First-principles data

At the r2SCAN meta-GGA level, orthorhombic Pd2AgLi3H4 (space group Amm2) shows a density of states within about 0.4 eV of the Fermi level of 0.090 states/eV per atom and an energy of mixing from Li2PdH2 and Ag2PdH2 in the I4/mmm structure of -4.220 meV/atom.
According to r2SCAN+SOC, vanadium replacing Ti in monoclinic Ti2ZrHfSi8 (space group Cm) (1 in 4) has a density of states within about 0.4 eV of the Fermi level of 0.319 states/eV per atom.
At the DFT (PBE) level, a Pd_Rh center in trigonal Pt2Rh (space group P-3m1) (under +1.5% of biaxial strain in the (0001) plane ({111} on the underlying cubic axes), 1 in 9) (remark: doubtful: the average over energy may be far from the value at the Fermi level itself, and can even change the other way) shows a density of states within about 0.4 eV of the Fermi level of 1.668 states/eV per atom.
According to r2SCAN meta-GGA, simple cubic Se has a density of states within about 0.4 eV of the Fermi level of 0.481 states/eV per atom.
According to RPBE, rhombohedral Sn2CGe (space group R3m) has a density of states within about 0.4 eV of the Fermi level of 0.190 states/eV per atom.
According to r2SCAN+SOC, a Zn_Au center (site 2 of 3) in trigonal Sn6CuAu5 (space group P-3m1) (20% Zn) has a density of states within about 0.4 eV of the Fermi level of 0.345 states/eV per atom.
According to DFT (PBEsol), a sheet of ReMoS4 (under +1.6% of biaxial strain in its plane) has a density of states within about 0.4 eV of the Fermi level of 0.450 states/eV per atom.
At the AM05 level, orthorhombic WMoSi4 (space group Cmmm) shows a density of states within about 0.4 eV of the Fermi level of 0.132 states/eV per atom.
At the rev-vdW-DF2 level, trigonal Sn6C5Ge (space group P3m1) shows a density of states within about 0.4 eV of the Fermi level of 0.187 states/eV per atom.
At the DFT (PBE) level, tetragonal ZnRu2Ge (space group P4/mmm) shows a density of states within about 0.4 eV of the Fermi level of 0.862 states/eV per atom.
According to DFT (PBEsol), Zr substituting for V in Ti2TaVSi4 (space group Pmm2) (1 in 4) has a density of states within about 0.4 eV of the Fermi level of 0.587 states/eV per atom.
According to DFT-LDA, monoclinic SnNbSe4 (space group P2/m) has a density of states within about 0.4 eV of the Fermi level of 0.425 states/eV per atom.